Calculated properties

Within OFR2, Na7TaO6 in R3, #146 is found to have a V/N of 12.9 A^3/atom.
Zr2C in P42/mnm was studied in SCAN, where its V/N equals 17.1 A^3/atom.
Within SevenNet-l3i5 (machine-learned potential), CsK2Br3 in I4/mmm, #139 is found to have a V/N of 42.8 A^3/atom.
PdIn in R-3m, #166 was studied in AM05, where its V/N equals 17.3 A^3/atom.